Q: What does r²SCAN give for LiNbTe₂ (P3̄m1)?
A: The ⟨ε_2^inter⟩ (λ = 800–2500 nm) is 10.4, the volume-normalized absorption cross-section of a small spherical particle in water, averaged over λ = 700–1350 nm is 7.7 μm² per μm³ and the volume-normalized absorption cross-section of a small spherical particle in water, averaged over λ = 400–700 nm is 11.4 μm² per μm³.